{"formula": "Cs4Au2AsP", "sg": "Amm2", "case": "-2.4% uniaxial strain along [100], other dimensions held", "xc": "PET-OMAD-S (machine-learned potential)", "energy relative to the unstrained cell [meV/atom]": 1.578, "uniaxial stress, positive in tension [GPa]": -0.612}
{"formula": "Cu4Ag3Pt", "sg": "Pmm2", "case": "+1.5% (010) biaxial strain, out-of-plane dimension fixed", "xc": "SevenNet-0 (machine-learned potential)", "energy relative to the unstrained cell [meV/atom]": 4.791, "mean in-plane stress, positive in tension [GPa]": 3.317}
{"formula": "AlWO4", "sg": "C2/m", "case": "+3% (100) biaxial strain", "xc": "r2SCAN", "energy relative to the unstrained cell [meV/atom]": 22.90, "mean in-plane stress, positive in tension [GPa]": 12.35}
{"formula": "Fe2Sb3", "sg": "R-3c", "case": "+0.75% (0001) biaxial strain", "xc": "HSE06", "remark": "doubtful", "energy relative to the unstrained cell [meV/atom]": 0.579, "mean in-plane stress, positive in tension [GPa]": 0.648}
{"formula": "ZnMg2As2", "sg": "Ibam", "case": "+3% axial strain along [001] at fixed cross-section", "xc": "TM", "energy relative to the unstrained cell [meV/atom]": 4.650, "uniaxial stress, positive in tension [GPa]": 2.515}
{"formula": "Al3NiCuPt3", "sg": "I4mm", "case": "-1% (100) biaxial strain", "xc": "EAM (force field)", "energy relative to the unstrained cell [meV/atom]": 2.255, "mean in-plane stress, positive in tension [GPa]": -2.540}
{"formula": "PtRu7", "sg": "Fmm2", "case": "under uniaxial strain of -2% in the [010] direction", "xc": "PET-MAD-S 1.6 (machine-learned potential)", "energy relative to the unstrained cell [meV/atom]": 8.020, "uniaxial stress, positive in tension [GPa]": -9.658}
{"formula": "ZrGeO4", "sg": "P4/nbm", "case": "+2% biaxial strain in the (001) plane, other dimensions held", "xc": "rigid-ion Morse (force field)", "energy relative to the unstrained cell [meV/atom]": 14.71, "mean in-plane stress, positive in tension [GPa]": 10.76}
{"formula": "AgTi2", "sg": "I4/mmm", "case": "under uniaxial strain of +0.75% in the [100] direction", "xc": "SevenNet-l3i5 (machine-learned potential)", "energy relative to the unstrained cell [meV/atom]": 0.157, "uniaxial stress, positive in tension [GPa]": 0.395}
{"formula": "gamma-TaNO", "case": "-1.6% (100) biaxial strain", "xc": "MACE-MPA-0 (machine-learned potential)", "energy relative to the unstrained cell [meV/atom]": 6.896, "mean in-plane stress, positive in tension [GPa]": -4.957}
{"formula": "4H-Ge", "sg": "P63/mmc", "case": "+4.5% [0001]/[11-20] shear strain", "xc": "r2SCAN", "energy relative to the unstrained cell [meV/atom]": 6.765, "shear stress [GPa]": 2.100}
{"formula": "weberite-type CrNiNa2F7", "case": "-1.5% (001) biaxial strain", "xc": "SevenNet-l3i5+D3(BJ) (machine-learned potential)", "energy relative to the unstrained cell [meV/atom]": 2.577, "mean in-plane stress, positive in tension [GPa]": -2.223}
{"formula": "wurtzite ZnS", "sg": "P63mc", "case": "-3% biaxial strain in the (11-20) plane", "xc": "Stillinger-Weber (force field)", "energy relative to the unstrained cell [meV/atom]": 13.46, "mean in-plane stress, positive in tension [GPa]": -4.115}
{"formula": "TiRh7", "sg": "Fm-3m", "case": "+2% biaxial strain in the (110) plane", "xc": "AM05", "energy relative to the unstrained cell [meV/atom]": 19.13, "mean in-plane stress, positive in tension [GPa]": 10.99}
{"formula": "Cd4MgO5", "sg": "I4/m", "case": "under uniaxial strain of +1% in the [100] direction", "xc": "r2SCAN", "energy relative to the unstrained cell [meV/atom]": 0.518, "uniaxial stress, positive in tension [GPa]": 1.430}
{"formula": "SnAl3IrY3Ge", "sg": "P-6", "case": "under uniaxial strain of -0.75% in the [11-20] direction", "xc": "MACE-MPA-0 (machine-learned potential)", "energy relative to the unstrained cell [meV/atom]": 0.339, "uniaxial stress, positive in tension [GPa]": -0.696}
{"formula": "Be2Hg3S5", "sg": "R3m", "case": "under uniaxial strain of -2% in the [0001] direction", "xc": "PBEsol", "energy relative to the unstrained cell [meV/atom]": 2.958, "uniaxial stress, positive in tension [GPa]": -2.231}
{"formula": "ReMo2S4Se2", "sg": "Cm", "case": "+1.5% (001) biaxial strain, out-of-plane dimension fixed", "xc": "rev-vdW-DF2", "energy relative to the unstrained cell [meV/atom]": 2.204, "mean in-plane stress, positive in tension [GPa]": 1.316}
{"formula": "AlCu4", "sg": "P213", "case": "+2% (110) biaxial strain, out-of-plane dimension fixed", "xc": "r2SCAN", "energy relative to the unstrained cell [meV/atom]": 8.768, "mean in-plane stress, positive in tension [GPa]": 5.787}
{"formula": "ScLu3Sb4", "sg": "Pm-3m", "case": "+3% axial strain along [111] at fixed cross-section", "xc": "rMS-RPBEl", "remark": "doubtful", "energy relative to the unstrained cell [meV/atom]": 7.527}
{"formula": "Cu10Ag4PtNi", "sg": "Pm", "case": "+3% axial strain along [001] at fixed cross-section", "xc": "SevenNet-l3i5 (machine-learned potential)", "energy relative to the unstrained cell [meV/atom]": 7.265, "uniaxial stress, positive in tension [GPa]": 5.399}
{"formula": "Mo3Sb", "sg": "Pm-3n", "case": "+3% (001) biaxial strain", "xc": "PET-MAD-S 1.6 (machine-learned potential)", "energy relative to the unstrained cell [meV/atom]": 39.54, "mean in-plane stress, positive in tension [GPa]": 12.51}
{"formula": "Sn7Ge7Si2", "sg": "P3m1", "case": "-3% (10-10) biaxial strain", "xc": "r2SCAN", "energy relative to the unstrained cell [meV/atom]": 21.81, "mean in-plane stress, positive in tension [GPa]": -4.308}
{"formula": "Al6CuRu2", "sg": "C2/c", "case": "-1.5% axial strain along [010] at fixed cross-section", "xc": "PET-OMat-S (machine-learned potential)", "energy relative to the unstrained cell [meV/atom]": 1.692, "uniaxial stress, positive in tension [GPa]": -2.135}